Task: estimate the r2SCAN on HSE06 geometries result for a substitutional Cu dopant in diamond-cubic germanium (at the measured lattice, charge 0, spin 1/2, about Cs symmetry, nucleus: Ge with 1 Cu at 2.30 Å and 3 Ge at 2.45 Å, 2.3 Å from the atom with the most spin) (remark: probably depends on the cell's size; sensitive to the k-mesh; rough, as it's sensitive to the k-mesh; the isotropic part lacks core polarization).
Answer: a_iso(⁷³Ge) 3.31 MHz and anisotropic ⁷³Ge hyperfine coupling constant b (A∥ = a + 2b) 0.15 MHz

Q: What does HSE give for a vacant Ge site adjacent to a Si atom occupying a Ge lattice site in rutile germanium(IV) oxide (charge -2, spin 1, about C1 symmetry, nucleus: Ge with 6 O at 1.85 to 1.91 Å, 1.91 Å from the atom with the most spin) (remark: the isotropic part lacks core polarization)?
A: The a_iso(⁷³Ge) is 5.81 MHz and the anisotropic ⁷³Ge hyperfine coupling constant b (A∥ = a + 2b) is -0.12 MHz.